Calculated properties

CuMgCoO₃ (P2₁/m); r²SCAN+U; formation energy per atom -1.7 eV atom⁻¹
RuBi₃ (Pnma); r²SCAN+rVV10; net magnetic moment μ 0.0 μ_B/atom
Sb2Se2S (P-3m1); r²SCAN+rVV10; formation energy per atom -0.3 eV atom⁻¹
Ba2ZnIrO6 (R-3m); HSE06; calculated min. direct gap 1.90 eV
Fe2Ru3Ge (R-3m); r2SCAN; ρ_calc 10.16 g cm⁻³; decomposition energy (negative if stable) 263 meV per atom; E_coh 5.24 eV atom⁻¹; electronic DOS g(EF) 0.87 per eV per atom
FrDy2AlO5 (P212121); r2SCAN (remark: 4f moments left out); net magnetic moment μ 0.0 μ_B/atom
(NH₄)₅KTa₆Cl₂₀ (Cm); r2SCAN; calculated electronic band gap 1.6 eV
Gd2HfO5 (Cmcm); r2SCAN; rigidity modulus 45 GPa; modulus of elasticity in tension 122 GPa